Mg3VO4 in Cmmm
functional: r2SCAN+U
volume: 9.5 Å³/atom

Ca1 F6 Rh1 in R-3, no. 148
functional: DFT-HSE06
calculated least direct gap: 2.36 eV